Formula, Symmetry, Theory, Remark, E_form [eV atom⁻¹]
Zr2N, Pnnm, rev-vdW-DF2, -, -1.43
Ti2PtRuSi2, #31, LAK, doubtful: it includes the strain energy of another functional's geometry, -0.94
LaCu3, #166, GGA-PBEsol, -, -0.12
Mg6LaSc, #123, r²SCAN-L, -, -0.08
Ga4BNP4, R3m, HSE, -, -0.25
Sc2SbTe, #187, optPBE-vdW, -, -1.11
LaAgMg5, P4/mmm, HSE, -, -0.10
LuO2, #12, MS0, doubtful: it includes the strain energy of another functional's geometry, -3.15
Mg3ZnGe2O8, #164, rev-vdW-DF2, -, -2.23
V3W2, #139, RPA@r²SCAN, -, -0.01
CaPdGa2Ge, #107, AM05, doubtful: it includes the strain energy of another functional's geometry, -0.61
CsScSe2, #166, r²SCAN-L, -, -1.75